DFT results

r²SCAN-L run on Ca2Ge4Pt3Ta (#115) finished: near-Fermi-level density of states (DOS, window half-width ≈ 0.4 eV) = 0.410 states/eV per atom
HSE06 run on N3Y2Zr (#139) finished: near-Fermi-level density of states (DOS, window half-width ≈ 0.4 eV) = 0.158 states/eV per atom
BEEF-vdW run on C2N3Zr5 (#139) finished: near-Fermi-level density of states (DOS, window half-width ≈ 0.4 eV) = 0.278 states/eV per atom
r²SCAN+rVV10 run on FePd12Ti3 (#187), neutral B_i, cell size N_atoms = 48 finished: near-Fermi-level density of states (DOS, window half-width ≈ 0.4 eV) = 0.362 states/eV per atom, spin polarisation in the vicinity of the Fermi level = -28.62 %, highest spin magnetic moment among all atomic sites = 3.619 μ_B
HSE06 run on Rh5Sr2Zn5 (#47) finished: near-Fermi-level density of states (DOS, window half-width ≈ 0.4 eV) = 0.351 states/eV per atom
MS-PBEl run on Sr2Zn5Sn3 (P4mm) finished: near-Fermi-level density of states (DOS, window half-width ≈ 0.4 eV) = 0.277 states/eV per atom
r²SCAN run on HfSi2Ta2W (#42), neutral Si_Ta, cell size N_atoms = 36 finished: near-Fermi-level density of states (DOS, window half-width ≈ 0.4 eV) = 0.545 states/eV per atom
r²SCAN run on Al4InSr2Zn3 (#115), neutral V_Zn (4-fold site), cell size N_atoms = 30 finished: near-Fermi-level density of states (DOS, window half-width ≈ 0.4 eV) = 0.330 states/eV per atom
PBEsol run on InSb (#63), Co_In (site 1 of 2), 8.33% Co doping finished: near-Fermi-level density of states (DOS, window half-width ≈ 0.4 eV) = 0.474 states/eV per atom
r²SCAN run on Sc2Mn2CoAl (C2/m) finished: near-Fermi-level density of states (DOS, window half-width ≈ 0.4 eV) = 0.909 states/eV per atom, spin polarisation in the vicinity of the Fermi level = -16.68 %, highest spin magnetic moment among all atomic sites = 2.100 μ_B
MS1 run on ZrTiTe3 (P-1) finished: near-Fermi-level density of states (DOS, window half-width ≈ 0.4 eV) = 0.593 states/eV per atom
HSE06 run on Ba2O6ScZr (#225), neutral Zr_i, cell size N_atoms = 30 finished: near-Fermi-level density of states (DOS, window half-width ≈ 0.4 eV) = 0.081 states/eV per atom